Rb2Mn2USe6 (C2/m) by r²SCAN+rVV10 -> orbital-resolved DOS at EF for Mn 3d (eV⁻¹ per Mn atom) 0.26, orbital-resolved DOS at EF for U 6d (eV⁻¹ per U atom) 0.044, orbital-resolved DOS at EF for U 5f (eV⁻¹ per U atom) 0.16, orbital-resolved DOS at EF for Se 4p (eV⁻¹ per Se atom) 0.25
Hf-Ti-In compound Hf3Ti2In4 (C2/m, No. 12) by r²SCAN -> orbital-resolved DOS at EF for Hf 5d (eV⁻¹ per Hf atom) 0.73, orbital-resolved DOS at EF for Ti 3d (eV⁻¹ per Ti atom) 0.67, orbital-resolved DOS at EF for In 5s (eV⁻¹ per In atom) 0.018, orbital-resolved DOS at EF for In 5p (eV⁻¹ per In atom) 0.17
Mg-Nb-Ir compound MgNb3Ir4 (P4/mmm, No. 123) by r²SCAN -> orbital-resolved DOS at EF for Nb 4d (eV⁻¹ per Nb atom) 1.18, orbital-resolved DOS at EF for Ir 5d (eV⁻¹ per Ir atom) 0.52
Ag3TeSe (R-3m, No. 166) by r²SCAN+rVV10 -> orbital-resolved DOS at EF for Ag 4d (eV⁻¹ per Ag atom) 0.002, orbital-resolved DOS at EF for Te 5s (eV⁻¹ per Te atom) 0.004, orbital-resolved DOS at EF for Te 5p (eV⁻¹ per Te atom) 0.011, orbital-resolved DOS at EF for Se 4p (eV⁻¹ per Se atom) 0.029
W-Mn-Rh compound WMnRh2 (I4/mmm, No. 139) by r²SCAN -> orbital-resolved DOS at EF for W 5d (eV⁻¹ per W atom) 0.60, orbital-resolved DOS at EF for Mn 3d (eV⁻¹ per Mn atom) 0.50, orbital-resolved DOS at EF for Rh 4d (eV⁻¹ per Rh atom) 0.29
Mn2RuN (manganese ruthenium nitride) (R3m, No. 160) by r²SCAN -> orbital-resolved DOS at EF for Mn 3d (eV⁻¹ per Mn atom) 0.48, orbital-resolved DOS at EF for Ru 4d (eV⁻¹ per Ru atom) 0.86, orbital-resolved DOS at EF for N 2p (eV⁻¹ per N atom) 0.22
Y-Pt-Cu compound YPt2Cu3 (Imm2, No. 44) by r²SCAN -> orbital-resolved DOS at EF for Y 4d (eV⁻¹ per Y atom) 0.24, orbital-resolved DOS at EF for Pt 5d (eV⁻¹ per Pt atom) 0.12, orbital-resolved DOS at EF for Cu 3d (eV⁻¹ per Cu atom) 0.059
Tl5Cu14Se10 (thallium copper selenide) (C2/m, No. 12) by r²SCAN -> orbital-resolved DOS at EF for Tl 6s (eV⁻¹ per Tl atom) 0.018, orbital-resolved DOS at EF for Tl 6p (eV⁻¹ per Tl atom) 0.045, orbital-resolved DOS at EF for Cu 3d (eV⁻¹ per Cu atom) 0.22, orbital-resolved DOS at EF for Se 4p (eV⁻¹ per Se atom) 0.44
BaCu2Si3 (Cmcm) by r²SCAN -> orbital-resolved DOS at EF for Ba 5d (eV⁻¹ per Ba atom) 0.26, orbital-resolved DOS at EF for Cu 3d (eV⁻¹ per Cu atom) 0.14, orbital-resolved DOS at EF for Si 3p (eV⁻¹ per Si atom) 0.44
La3Co2Ge4 (C2/m) by r²SCAN -> orbital-resolved DOS at EF for La 5d (eV⁻¹ per La atom) 0.64, orbital-resolved DOS at EF for La 4f (eV⁻¹ per La atom) 0.058, orbital-resolved DOS at EF for Co 3d (eV⁻¹ per Co atom) 0.90, orbital-resolved DOS at EF for Ge 4s (eV⁻¹ per Ge atom) 0.016, orbital-resolved DOS at EF for Ge 4p (eV⁻¹ per Ge atom) 0.20
Sc2Ni4GaSi3 (scandium nickel gallium silicide) (P-4m2, No. 115) by r²SCAN -> orbital-resolved DOS at EF for Sc 3d (eV⁻¹ per Sc atom) 0.76, orbital-resolved DOS at EF for Ni 3d (eV⁻¹ per Ni atom) 0.57, orbital-resolved DOS at EF for Ga 4s (eV⁻¹ per Ga atom) 0.030, orbital-resolved DOS at EF for Ga 4p (eV⁻¹ per Ga atom) 0.29, orbital-resolved DOS at EF for Si 3p (eV⁻¹ per Si atom) 0.35
Ba-Ag-Bi compound Ba3Ag2Bi4 (C2/m, No. 12) by r²SCAN+rVV10 -> orbital-resolved DOS at EF for Ba 5d (eV⁻¹ per Ba atom) 0.046, orbital-resolved DOS at EF for Ag 4d (eV⁻¹ per Ag atom) 0.020, orbital-resolved DOS at EF for Bi 6s (eV⁻¹ per Bi atom) 0.005, orbital-resolved DOS at EF for Bi 6p (eV⁻¹ per Bi atom) 0.13
Mn2Al3Si2 (manganese aluminum silicide) (Cm, No. 8) by r²SCAN -> orbital-resolved DOS at EF for Mn 3d (eV⁻¹ per Mn atom) 0.63, orbital-resolved DOS at EF for Al 3p (eV⁻¹ per Al atom) 0.15, orbital-resolved DOS at EF for Si 3p (eV⁻¹ per Si atom) 0.044
La-Co-Cd compound La4CoCd (F-43m, No. 216) by r²SCAN -> orbital-resolved DOS at EF for La 5d (eV⁻¹ per La atom) 0.81, orbital-resolved DOS at EF for La 4f (eV⁻¹ per La atom) 0.075, orbital-resolved DOS at EF for Co 3d (eV⁻¹ per Co atom) 0.49, orbital-resolved DOS at EF for Cd 4d (eV⁻¹ per Cd atom) 0.010
A15 V3Ir (Pm-3n) by r²SCAN -> orbital-resolved DOS at EF for V 3d (eV⁻¹ per V atom) 0.47, orbital-resolved DOS at EF for Ir 5d (eV⁻¹ per Ir atom) 0.18
AgTaS2 (P63/mmc) by r²SCAN -> orbital-resolved DOS at EF for Ag 4d (eV⁻¹ per Ag atom) 0.014, orbital-resolved DOS at EF for Ta 5d (eV⁻¹ per Ta atom) 0.32, orbital-resolved DOS at EF for S 3p (eV⁻¹ per S atom) 0.037
Mn-Sn compound Mn3Sn2 (R-3m, No. 166) by r²SCAN -> orbital-resolved DOS at EF for Mn 3d (eV⁻¹ per Mn atom) 0.79, orbital-resolved DOS at EF for Sn 5s (eV⁻¹ per Sn atom) 0.031, orbital-resolved DOS at EF for Sn 5p (eV⁻¹ per Sn atom) 0.27
Ti-Ga-Al compound TiGaAl2 (P4/mmm, No. 123) by r²SCAN -> orbital-resolved DOS at EF for Ti 3d (eV⁻¹ per Ti atom) 1.38, orbital-resolved DOS at EF for Ga 4s (eV⁻¹ per Ga atom) 0.053, orbital-resolved DOS at EF for Ga 4p (eV⁻¹ per Ga atom) 0.26, orbital-resolved DOS at EF for Al 3p (eV⁻¹ per Al atom) 0.14
Ba-Pd-Cu-Sn compound BaPdCuSn2 (P4/nmm, No. 129) by r²SCAN -> orbital-resolved DOS at EF for Ba 5d (eV⁻¹ per Ba atom) 0.56, orbital-resolved DOS at EF for Pd 4d (eV⁻¹ per Pd atom) 0.26, orbital-resolved DOS at EF for Cu 3d (eV⁻¹ per Cu atom) 0.13, orbital-resolved DOS at EF for Sn 5s (eV⁻¹ per Sn atom) 0.048, orbital-resolved DOS at EF for Sn 5p (eV⁻¹ per Sn atom) 0.62
Cs4KCd3F12 (cesium potassium cadmium fluoride) (Im-3m, No. 229) by r²SCAN -> orbital-resolved DOS at EF for Cd 4d (eV⁻¹ per Cd atom) 0.44, orbital-resolved DOS at EF for F 2p (eV⁻¹ per F atom) 0.40
Hf-Co-Ga compound Hf4CoGa3 (Pmm2, No. 25) by r²SCAN -> orbital-resolved DOS at EF for Hf 5d (eV⁻¹ per Hf atom) 0.74, orbital-resolved DOS at EF for Co 3d (eV⁻¹ per Co atom) 0.43, orbital-resolved DOS at EF for Ga 4s (eV⁻¹ per Ga atom) 0.008, orbital-resolved DOS at EF for Ga 4p (eV⁻¹ per Ga atom) 0.21
V-Ni-Ru compound VNi2Ru (I-4m2, No. 119) by r²SCAN -> orbital-resolved DOS at EF for V 3d (eV⁻¹ per V atom) 0.82, orbital-resolved DOS at EF for Ni 3d (eV⁻¹ per Ni atom) 0.99, orbital-resolved DOS at EF for Ru 4d (eV⁻¹ per Ru atom) 0.80
YGe3 (Cmcm) by r²SCAN -> orbital-resolved DOS at EF for Y 4d (eV⁻¹ per Y atom) 0.37, orbital-resolved DOS at EF for Ge 4s (eV⁻¹ per Ge atom) 0.023, orbital-resolved DOS at EF for Ge 4p (eV⁻¹ per Ge atom) 0.24
Ba3ZnGe3 (barium zinc germanide) (C2/m, No. 12) by r²SCAN -> orbital-resolved DOS at EF for Ba 5d (eV⁻¹ per Ba atom) 0.15, orbital-resolved DOS at EF for Zn 3d (eV⁻¹ per Zn atom) 0.002, orbital-resolved DOS at EF for Ge 4s (eV⁻¹ per Ge atom) 0.016, orbital-resolved DOS at EF for Ge 4p (eV⁻¹ per Ge atom) 0.088